Compound, Space group, Theory, Formation energy [eV/atom]
ordered Ga0.5Al0.5Sb, P-4m2, HSEsol, -0.2